DFT results

According to LDA (VWN), a (100)-oriented surface of NbPt2 (Immm) (film 7.0 angstroms in thickness) has a density of states within about 0.2 eV of the Fermi level of 0.862 states/eV per atom.
At the hybrid DFT (HSE06) level, a (010)-oriented surface of Sr3In4Al2 (C2/m) (film 4.9 angstroms in thickness) (remark: doubtful: it includes the strain energy of another functional's geometry) shows a surface energy of 0.73 J/m².
At the r²SCAN+rVV10 level, the neutral Al_i defect in Y2NiAl8 (P4/mmm) (periodic cell with 33 atoms) shows a density of states within about 0.4 eV of the Fermi level of 0.352 states/eV per atom.
At the DFT (r2SCAN) level, the Cu_V defect in B2 VRu (with 25% copper) shows a density of states within about 0.4 eV of the Fermi level of 0.901 states/eV per atom.